DFT results

rev-vdW-DF2 gives the loss of one H atom from adsorbed CHCCHO to the Rh(100) surface, leaving CHCCO* and H* (remark: not checked against measurements) a ΔE of reaction with adsorbates at infinite separation of -0.02 eV. PBE0-D3(BJ)//ωB97X-D3(BJ) predicts that the gas-phase dissociative electron attachment e⁻ + BMe2(SiMe3) → BMe(SiMe3)⁻ + CH3 (remark: not checked against measurements) has a thermochemical threshold at 0 K of 3.68 eV. HSE06 on r²SCAN geometries gives iridium interstitial in amorphous Y2O3 (charge +3, Fermi level at the gap centre, ⟨lowest-energy site⟩ averaged over the simulation cells) (remark: not checked against measurements; a learned potential made the glass; the glass settled further in some cells) a solution energy referenced to the isolated Ir atom of -4.27 eV. r²SCAN ΔSCF on r²SCAN+rVV10 geometries gives a C atom (in C2H6N; bonded to 3 H and N; one of 2 alike) of the adsorbed product of the step Sn(NMe2)4 → Sn(NMe2)3* + NMe2* on clean monoclinic HfO2(-111) slab (adsorption density 0.76 nm⁻²) (remark: its lab check passed, but had no case like this; the product may have lower forms) a BE(C 1s) relative to E_vac of the surface prior to adsorption (single-line experimental calibration) of 289.97 eV. r²SCAN with half a core hole predicts that an O atom (neighbours In at 2.03 Å (which has 6 O), In at 2.07 Å (6 O), In at 2.13 Å (6 O)) in amorphous In-Zn oxide (In:Zn = 2:1) (defect-free, quenched sample 1, 1 eV broadening, energy scale calibrated to ZnO's measured peak) (remark: such values missed their lab check; a learned potential made the glass) has an O K-edge onset energy (σ = 0.25 Mb) of 531.04 eV, an O K-edge XAS centroid (528–548 eV) of 538.78 eV, a photon energy of the 1st of 4 absorption maxima at the oxygen K edge of 533.4 eV, a hν at the 2nd of 4 O K-edge absorption maxima of 536.7 eV, an E_peak (O K-edge absorption, peak 3 of 4) of 538.5 eV and an energy position of peak 4 of 4 in the O K-edge X-ray absorption near-edge structure of 541.5 eV. rev-vdW-DF2//r²SCAN+rVV10 gives the ligand transfer F* + HI → I* + HF, which hands I to a top Al atom (originally bonded to 4 F and 2 O) on amorphous AlOF (1.39 nm² cell) (remark: not checked against measurements; one site of one small amorphous model; the starting site has a lower form) an adsorption energy before reaction (negative if bound) of -0.59 eV, a reaction energy from the separated reactants to the separated products of 0.51 eV, an energy of reaction from the isolated reactants to the adsorbed products, without desorption of 0.42 eV and a reaction energy of the product desorption step of 0.09 eV. DFT (r2SCAN) predicts that tetragonal P42/nmc Hf0.25Zr0.75O2 with Ti substituting 3.12% of the cations (fully relaxed Zr24Hf7TiO64 supercell, one special quasi-random structure) (remark: the same calculation in r2SCAN+rVV10 missed its lab check) has a total energy relative to the ferroelectric orthorhombic phase (Pca21) of 35.6 meV per formula unit. r²SCAN on HSE06 geometries predicts that a Ni_Zn center in zincite (zinc oxide) (charge 0, spin 1, about Cs symmetry, nucleus: O with 3 Zn at 1.96 to 1.97 Å and 1 Ni at 1.99 Å, 1.99 Å from the atom with the most spin) (remark: rough, as it's sensitive to the k-mesh; in a test radical the isotropic part was over 25% off the all-electron value) has a Fermi contact hyperfine coupling a_iso of ¹⁷O of -3.98 MHz and a uniaxial hyperfine constant b of the oxygen-17 nucleus (A∥ = a + 2b) of 1.52 MHz. r²SCAN with HSE06 band edges gives a Fe_In center in indium aluminum phosphide InAlP2 [P-4m2] (remark: such peaks were too low in GaN; this method missed its lab check on levels) an emission maximum assuming radiative electron capture by a center of charge 0 of 0.99 eV. DFT-PBEsol predicts that AlN:Mg,Hf (8.33 and 8.33 cat%, respectively), layered hexagonal structure with the layers fixed flat (in-plane lattice fixed to that of wurtzite (0001) at -3% biaxial strain, one Al40Mg4Hf4N48 special quasirandom structure) (remark: not checked against measurements) has a lattice constant a of 3.084 Å and a unit-cell dimension along the c axis of 4.657 Å. PBEsol (partly with r²SCAN force constants) + T-matrix and Boltzmann transport predicts that a Ti_Al center in 2H-aluminum nitride (q = -1, S = 2/2, n_def = 1×10²⁰ cm⁻³, without phonon–carrier scattering, orientational average) (remark: the same calculation in r2SCAN missed its lab check on dopants that give free carriers; the defect's scattering is probably a little low; leaves out scattering by the defect's spin or reorientation) has a κL reduction at 300 K of 54 % and a 1/κ_defective − 1/κ_pristine at 300 K of 3.7 m K/kW. r²SCAN+rVV10 predicts that the reaction Ga-O-H* + ZrCl4 → Ga-O-ZrCl3* + HCl (next cycle's ligand exchange; following O-H* + GaMe3 → O-GaMe2* + CH4 and then O-GaMe2* + H2O → O-GaMe(OH)* + CH4 and then O-GaMe(OH)* + H2O → O-Ga(OH)2* + CH4; the grafted Ga is bonded to one O and one OH of the surface) on (101) surface of α-cristobalite SiO2 with 4.9 Q³ silanols per nm² (1.63 nm² supercell) (remark: the starting surface has a lower form; charges from the smooth valence density) has an AIM charge of the reacting O atom in the transition structure of -1.24 e, an AIM charge of the reacting H atom in the transition structure of 0.38 e, an AIM charge of the reacting Zr atom in the transition structure of 2.49 e and an AIM charge of the reacting Cl atom in the transition structure of -0.37 e.